Simulation summary

According to HISS, H interstitial (H_i) near the interface, m-HfO$_2$(001) on a-SiO$_2$ (in m-HfO$_2$, 2.3 Å from interface 2, coordinated to 1 O for q = +1 and 2 Hf for q = -1) (remark: one site in one model; a metastable level in HSE06; its depth differs with its charge; the same calculation in HSE06 missed its lab check) has a thermodynamic transition level ε(0/-1) referenced to the valence band maximum of monoclinic HfO$_2$ of 2.80 eV.